* α-cristobalite SiO2(101) slab bearing 4.9 single silanols (≡Si-OH) per square nanometer of surface, band of the Si-O stretch of OH bonded to Hf and Si (one mode per cell) at the reacting site before the step O-Hf(OMe)3* + H2O → O-Hf(OH)(OMe)2* + MeOH (earlier: Hf(OMe)4 monomer binds at O-H and loses OMe as MeOH), 1.6 nm² cell: rev-vdW-DF2 average length of the stretching bonds 1.679 Å